DFT results

Within HSE06, KBaBP2O8 (Cc, No. 9) is found to have a calculated minimum direct energy gap of 7.24 eV and a calculated band gap including spin-orbit coupling of 7.19 eV.